DFT results

When a (100)-oriented surface of Cu3Al (Pmmn) (film 6.3 angstroms in thickness) is calculated with EAM (force field), the E_surf is 1.3 J m-2. We ran DFT-PBE on NaGeSiN3 (Cm) and found that its mean high-frequency relative permittivity is 4.605 and its orientationally averaged refractive index in the long-wavelength limit is 2.146. When a neutral magnesium-site vacancy in rock-salt MgTe (in the tellurium-rich limit, using a cell of 54 atoms) is calculated with DFT-PBE, the formation energy is 0.9 eV. When a neutral oxygen-site vacancy (site 1 of 4) in Mg5ZnO6 (P-6m2) (36-atom supercell, elemental reference states) is calculated with DFT-PBE, the formation energy is 6.3 eV. When an arsenic substitutional on sulfur (next to 3 Ta) in TaMoS2Se2 (P3m1) (substitution level 1/8) is calculated with vdW-DF-C09, the mean density of states in a window of roughly ±0.4 eV centred on E_F is 0.377 states/eV per atom. We ran DFT-r2SCAN on the (010) surface of CoNiGe2 (Pmn21) (10.7 Å film) and found that its computed VBM–CBM gap is 0.0 eV. When a (11-20)-oriented surface of CoAg (P-6m2) (film 9.2 angstroms in thickness) is calculated with DFT (LDA), the average nearest-neighbour interatomic distance is 2.417 Å, the film thickness (nucleus to nucleus) is 8.389 Å and the minimum distance between any two atoms is 2.191 Å. When Hf3TaC4 (P4/mmm) is calculated with DFT-PBE, the mean density of states in a window of roughly ±0.4 eV centred on E_F is 0.199 states/eV per atom.